DFT results

hexagonal TiVAlN [P-6m2] / HSE / electronic density of states near the Fermi level (within about 0.2 eV) 0.488 states/eV per atom